Within DFT (PBEsol), Cd3Mg4S4Se3 [R3m] (-1.2% biaxial strain in the (11-20) plane) (remark: doubtful: the differences between the cells may be largely numerical noise or rounding) is found to have a reciprocal of the direction-averaged inverse hole effective mass of 0.432 m0.
Within DFT (PBEsol), BaCuO2 [Cmcm] is found to have a mean atomic volume of 16 Å^3/atom.